Calculated properties

Task: estimate the r²SCAN molecular dynamics result for the W recoil in WSe2 (2H polytype, 6-fold Se-coordinated, 150-atom supercell at 0 K, r2SCAN+rVV10 lattice constants, recoil along [-0.32 1 -0.68 -0.47], 16° from the nearest bond direction, impact parameter 0.7 Å to the Se atom 2.4 Å ahead) (remark: not checked against measurements; an atom ends near the limit at which its site counts as vacant; the damage lies in a narrow window, as a stronger kick left none).
Answer: displacement threshold Td for generating any Frenkel pair 37.4 eV

Q: What does r²SCAN molecular dynamics give for the Si recoil in Si3N4 (β-Si3N4, CN = 4 (N), 182 atoms, T = 0 K, recoil along the Miller–Bravais direction [-0.54 0.06 0.49 -1], 34° from the closest bond vector, passing 0.3 Å from the Si atom 3.0 Å along the path) (remark: not checked against measurements)?
A: The minimum recoil energy to leave any persistent lattice defect is 93.0 eV.